Formula  Space group  Functional  Result
CsSb(SO4)2  P212121  r2SCAN meta-GGA  Sb quadrupolar coupling magnitude 320 MHz; max. NQR freq. (Sb) 95.7 MHz
RuSrGe$_3$  P6$_3$/mmc, No. 194  r2SCAN meta-GGA  Ru quadrupolar coupling magnitude 50.5 MHz; max. NQR freq. (Ru) 15.2 MHz; V$_{zz}$(Ge) -2.76 ×10²¹ V/m²; Ge quadrupolar asymmetry parameter η$_Q$ 0.43; Ge quadrupolar coupling magnitude 13.1 MHz; max. NQR freq. (Ge) 2.14 MHz
RhMgCa  Pnma, No. 62  r2SCAN meta-GGA  Mg quadrupolar coupling magnitude 2.51 MHz; max. NQR freq. (Mg) 0.751 MHz; V$_{zz}$(Rh) -2.66 ×10²¹ V/m²; Rh quadrupolar asymmetry parameter η$_Q$ 0.15
SrPd12B6  R-3m  r2SCAN meta-GGA  B quadrupolar coupling magnitude 0.676 MHz; max. NQR freq. (B) 0.343 MHz
Zr2VIr3  P63/mmc  r2SCAN meta-GGA  V quadrupolar coupling magnitude 5.56 MHz; max. NQR freq. (V) 1.19 MHz
Bi$_2$ZnLa  P4/nmm, No. 129  r²SCAN+rVV10  Zn quadrupolar coupling magnitude 4.54 MHz; max. NQR freq. (Zn) 1.36 MHz
CsRbHfO3  #15  r2SCAN meta-GGA  Rb quadrupolar coupling magnitude 17.6 MHz; max. NQR freq. (Rb) 9.80 MHz; V$_{zz}$(Hf) -13.7 ×10²¹ V/m²; Hf quadrupolar asymmetry parameter η$_Q$ 0.07; Hf quadrupolar coupling magnitude 1116 MHz; max. NQR freq. (Hf) 239 MHz
In$_2$MgBa$_2$As$_4$  C2/m, No. 12  r²SCAN+rVV10  Mg quadrupolar coupling magnitude 13.9 MHz; max. NQR freq. (Mg) 4.18 MHz; V$_{zz}$(In) 10.6 ×10²¹ V/m²; In quadrupolar asymmetry parameter η$_Q$ 0.87; In quadrupolar coupling magnitude 197 MHz; max. NQR freq. (In) 30.7 MHz